DFT results

## Pd on Pd(100), at 350 K and 0.05 ML/s
PBE hop and exchange barriers with kinetic Monte Carlo results
proportion of atoms entering the seed by place exchange: 0.0 %